Simulation summary

Within DFT-r2SCAN, Au2GeSe3 (Cmc21, No. 36) is found to have an electron band mass of 0.31 mₑ. Within PBEsol+DMFT, TiNiPtAl (F-43m, No. 216) is found to have a highest long-lived on-site d-electron moment in the paramagnetic (PM) phase of 0.153 μB, a maximum instantaneous local moment of a d shell of 1.573 μB and a QP mass enhancement of 1.302. Ga4Al2PSb5 (P3m1, No. 156) was studied in MS2 (remark: doubtful: the gap is so narrow that the bands may be inverted), where its orientationally averaged effective hole mass (harmonic average) equals 0.142 mₑ. Within DFT-PBEsol, Sc4AsSb2Bi (P2/m) is found to have a density of electronic states g(E) within roughly 0.2 eV on either side of the Fermi level of 0.192 states/eV per atom.